Calculated properties

compound, space group, functional, result
TbPdGa₂, "Cmcm, No. 63", r²SCAN, average net Bader charge per Tb atom 1.56 e; average net Bader charge per Pd atom -1.12 e; average net Bader charge per Ga atom -0.22 e
NaTlFe₂I₈, "C2/m, No. 12", r2SCAN+U+rVV10, average net Bader charge per Na atom 0.86 e; average net Bader charge per Tl atom 0.64 e; average net Bader charge per Fe atom 1.16 e; average net Bader charge per I atom -0.48 e
Y₂PtCuGa₄, "Amm2, No. 38", r²SCAN, average net Bader charge per Y atom 1.66 e; average net Bader charge per Pt atom -1.66 e; average net Bader charge per Cu atom -0.69 e; average net Bader charge per Ga atom -0.24 e
Ca₇H₁₂Cl₂, "P6̄, No. 174", r²SCAN, average net Bader charge per Ca atom 1.50 e; average net Bader charge per H atom -0.73 e; average net Bader charge per Cl atom -0.85 e
FrCr₃S₅, "C2/m, No. 12", r²SCAN, average net Bader charge per Fr atom 0.82 e; average net Bader charge per Cr atom 1.40 e; average net Bader charge per S atom -1.01 e
Pt₆CuGa, "Fm3̄m, No. 225", r²SCAN, average net Bader charge per Pt atom -0.25 e; average net Bader charge per Cu atom 0.51 e; average net Bader charge per Ga atom 0.99 e
Sb₅(PO₄)₆, "P1, No. 1", r²SCAN, average net Bader charge per Sb atom 2.46 e; average net Bader charge per P atom 3.89 e; average net Bader charge per O atom -1.49 e
eriochalcite (CuCl₂·2H₂O), -, r2SCAN+U+rVV10, average net Bader charge per Cu atom 1.20 e; average net Bader charge per O atom -1.23 e; average net Bader charge per H atom 0.63 e; average net Bader charge per Cl atom -0.64 e
Zr₂NiN, "Cmcm, No. 63", r²SCAN, average net Bader charge per Zr atom 1.57 e; average net Bader charge per Ni atom -1.20 e; average net Bader charge per N atom -1.94 e
CaHfZrIr₂, "I4̄m2, No. 119", r²SCAN, average net Bader charge per Ca atom 1.42 e; average net Bader charge per Hf atom 1.45 e; average net Bader charge per Zr atom 1.48 e; average net Bader charge per Ir atom -2.17 e
NpSb₂, "Cmce, No. 64", r2SCAN+rVV10, average net Bader charge per Np atom 1.41 e; average net Bader charge per Sb atom -0.71 e
KTlSe, "P2₁/m, No. 11", r2SCAN+rVV10, average net Bader charge per K atom 0.79 e; average net Bader charge per Tl atom 0.33 e; average net Bader charge per Se atom -1.12 e
CdZn₂AsI₃, "Pm, No. 6", r2SCAN+rVV10, average net Bader charge per Cd atom 0.68 e; average net Bader charge per Zn atom 0.69 e; average net Bader charge per As atom -0.74 e; average net Bader charge per I atom -0.44 e
Y₅AsP₄, "Immm, No. 71", r²SCAN, average net Bader charge per Y atom 1.86 e; average net Bader charge per As atom -1.80 e; average net Bader charge per P atom -1.87 e
GeSeS, Pmm2, r2SCAN+rVV10, average net Bader charge per Ge atom 1.21 e; average net Bader charge per Se atom -0.50 e; average net Bader charge per S atom -0.71 e
AgSbTe, "C2/m, No. 12", r2SCAN+rVV10, average net Bader charge per Ag atom 0.12 e; average net Bader charge per Sb atom 0.17 e; average net Bader charge per Te atom -0.28 e
CsRbSr₂As₂, "P4mm, No. 99", r2SCAN+rVV10, average net Bader charge per Cs atom 0.67 e; average net Bader charge per Rb atom 0.74 e; average net Bader charge per Sr atom 1.34 e; average net Bader charge per As atom -2.04 e
Pd₂InGa, "P6₃/mmc, No. 194", r²SCAN, average net Bader charge per Pd atom -0.60 e; average net Bader charge per In atom 0.68 e; average net Bader charge per Ga atom 0.52 e
Gd4Po3S4, C2/m, r2SCAN+rVV10, average net Bader charge per Gd atom 1.85 e; average net Bader charge per Po atom -0.76 e; average net Bader charge per S atom -1.28 e
ScTi₅In₂, "Amm2, No. 38", r²SCAN, average net Bader charge per Sc atom 1.26 e; average net Bader charge per Ti atom 0.46 e; average net Bader charge per In atom -1.78 e
CuAl₂CrTi₂S₈, "Cm, No. 8", r²SCAN, average net Bader charge per Cu atom 0.59 e; average net Bader charge per Al atom 2.34 e; average net Bader charge per Cr atom 1.40 e; average net Bader charge per Ti atom 1.72 e; average net Bader charge per S atom -1.26 e
MnZrTiSe₄, "Cm, No. 8", r²SCAN, average net Bader charge per Mn atom 1.13 e; average net Bader charge per Zr atom 1.89 e; average net Bader charge per Ti atom 1.52 e; average net Bader charge per Se atom -1.13 e
Zr₂FeCo₆, "C2/m, No. 12", r²SCAN, average net Bader charge per Zr atom 1.53 e; average net Bader charge per Fe atom -0.18 e; average net Bader charge per Co atom -0.48 e
ScZn₂, "P6₃/mmc, No. 194", r²SCAN, average net Bader charge per Sc atom 1.45 e; average net Bader charge per Zn atom -0.72 e